| Formula | Symmetry | System | Theory | Remark | Result |
|---|---|---|---|---|---|
| Mg₂NbAg₃ | P4/mmm, No. 123 | using the Mg₂NbPd₃ cell parameters | BEEF-vdW | - | DOS within ~0.2 eV of EF 0.460 states/eV per atom |
| NbZr₂TiN₄ | Pmm2, No. 25 | - | DFT-PBEsol | - | DOS within ~0.2 eV of EF 0.399 states/eV per atom; Voigt–Reuss–Hill shear modulus 149.9 GPa; Young's modulus (Voigt–Reuss–Hill average) 382.8 GPa; ν (Hill average) 0.277; polycrystalline P-wave velocity 8.165 km s⁻¹; polycrystalline transverse sound velocity 4.537 km s⁻¹ |
| LaNi₂Al₃ | P6/mmm, No. 191 | - | DFT (LDA) | - | DOS within ~0.2 eV of EF 0.640 states/eV per atom |
| CaAgAl₄Ge₂ | R-3m, No. 166 | - | hybrid DFT (HSE06) | - | DOS within ~0.2 eV of EF 0.146 states/eV per atom |
| FeCo₂Pd | P4mm, No. 99 | - | AM05+SOC | - | DOS within ~0.2 eV of EF 0.851 states/eV per atom; largest on-site spin moment 2.718 μB; magnitude of the largest atomic orbital magnetic moment 0.075 μB |
| Sc3Si | P63/mmc | - | hybrid DFT (HSE06) | doubtful: the k-mesh, or the interpolation on it, may be too coarse | DOS within ~0.2 eV of EF 1.017 states/eV per atom |
| MgYAu₄ | F-43m, No. 216 | - | BEEF-vdW | - | DOS within ~0.2 eV of EF 0.584 states/eV per atom; Voigt–Reuss–Hill shear modulus 26.10 GPa; Young's modulus (Voigt–Reuss–Hill average) 71.59 GPa; C11 116.2 GPa; C12 81.03 GPa; C44 33.99 GPa |
| Sr₂Ga₃Al₅ | P-4m2, No. 115 | - | r2SCAN+rVV10 | - | DOS within ~0.2 eV of EF 0.207 states/eV per atom |
| V₇Ge | Pm-3, No. 200 | - | OFR2 | - | DOS within ~0.2 eV of EF 0.923 states/eV per atom |
| NbNi6Si | P-6m2 | on the lattice of NbNi6Ga | SCAN+rVV10 | - | DOS within ~0.2 eV of EF 0.400 states/eV per atom |
| Y₂CoGa₃ | Cm, No. 8 | using the Y₂CoSn₃ cell parameters | r2SCAN+rVV10 | - | DOS within ~0.2 eV of EF 0.772 states/eV per atom |
| W2MoPt | P4/mmm | - | DFT-PBEsol | - | DOS within ~0.2 eV of EF 0.766 states/eV per atom; mean Fermi velocity ⟨vF⟩ 6.294 10⁵ m/s; Voigt–Reuss–Hill shear modulus 129.5 GPa; Young's modulus (Voigt–Reuss–Hill average) 341.4 GPa; C11 406.2 GPa; C12 267.8 GPa |
| CdSn₄Te₅ | I4/mmm, No. 139 | - | rMS-RPBEl | - | DOS within ~0.2 eV of EF 0.129 states/eV per atom |
| V₂Os | P-3m1, No. 164 | - | v2-sregTM | - | DOS within ~0.2 eV of EF 0.551 states/eV per atom |
| LaTiPd2 | P4/mmm | on the lattice of LaScPd2 | hybrid DFT (HSE06) | - | DOS within ~0.2 eV of EF 0.747 states/eV per atom |
| NbZrAg | I4mm | on the lattice of HfZrAg | optB88-vdW | - | DOS within ~0.2 eV of EF 1.475 states/eV per atom; mean Fermi velocity ⟨vF⟩ 2.466 10⁵ m/s |
| C15 NbCo₂ | - | uniaxial strain ∥ [111]: +3% | r2SCAN-L | - | DOS within ~0.2 eV of EF 1.626 states/eV per atom; energy difference ΔE with respect to the unstrained lattice 10.71 meV/atom; uniaxial stress σ (positive in tension) 9.238 GPa |
| CaCu₄P₂ | R-3m, No. 166 | - | HISS | - | DOS within ~0.2 eV of EF 0.078 states/eV per atom |
| YRu₂P₂ | I4/mmm, No. 139 | using the ScRu₂P₂ cell parameters | hybrid DFT (HSE06) | - | DOS within ~0.2 eV of EF 0.281 states/eV per atom |
| WAl | P4/nmm, No. 129 | - | DFT (r2SCAN) | - | DOS within ~0.2 eV of EF 0.419 states/eV per atom; mean Fermi velocity ⟨vF⟩ 5.015 10⁵ m/s |
| Ti₃C | Immm, No. 71 | - | DFT-PBEsol | - | DOS within ~0.2 eV of EF 0.938 states/eV per atom; mean Fermi velocity ⟨vF⟩ 2.231 10⁵ m/s; direction-averaged ωp 3.393 eV; directionally averaged resistivity–mean free path product 11.54 10⁻¹⁶ Ω m² |
| Cr2Ir | Cmcm | +2.25% shear strain between [100] and [010] | DFT-PBEsol | - | DOS within ~0.2 eV of EF 1.188 states/eV per atom; energy difference ΔE with respect to the unstrained lattice 2.967 meV/atom; shear stress component 3.468 GPa |
| Ba₂Sb | I4/mmm, No. 139 | - | hybrid DFT (HSE06) | doubtful | DOS within ~0.2 eV of EF 0.387 states/eV per atom |
| Cr3Si-type Nb₃Rh | - | -0.75% biaxial strain parallel to (001) | r2SCAN+SOC | - | DOS within ~0.2 eV of EF 0.664 states/eV per atom; energy difference ΔE with respect to the unstrained lattice 2.739 meV/atom; ⟨σ∥⟩ (tension positive) -3.460 GPa |
| PtNO2F6 | Cmmm | - | r2SCAN+rVV10 | - | DOS within ~0.2 eV of EF 0.514 states/eV per atom; spin polarization ratio near the Fermi energy -93.45 %; largest on-site spin moment 0.423 μB |
| Hg₅S₂SeTe₂ | C2/m, No. 12 | using the Sn₅S₂SeTe₂ cell parameters | DFT (r2SCAN) | - | DOS within ~0.2 eV of EF 0.276 states/eV per atom |
| Al₂TaC₃ | P-3m1, No. 164 | - | DFT (r2SCAN) | - | DOS within ~0.2 eV of EF 0.281 states/eV per atom |
| CuHf3N4 | Pm-3m | - | DFT (r2SCAN) | - | DOS within ~0.2 eV of EF 0.286 states/eV per atom |
| Sn₃CuO₄ | Amm2, No. 38 | - | vdW-DF3-opt2 | - | DOS within ~0.2 eV of EF 0.207 states/eV per atom |
| NbAlCo₄ | F-43m, No. 216 | - | TM | - | DOS within ~0.2 eV of EF 1.143 states/eV per atom; spin polarization ratio near the Fermi energy -44.41 %; largest on-site spin moment 0.791 μB |
| orthorhombic Cu₂GeSe₃ | - | +1% biaxial strain parallel to (010) | DFT (LDA) | - | DOS within ~0.2 eV of EF 0.170 states/eV per atom |
| YScCd | I4mm | - | HSEsol | - | DOS within ~0.2 eV of EF 0.896 states/eV per atom; mean Fermi velocity ⟨vF⟩ 2.426 10⁵ m/s |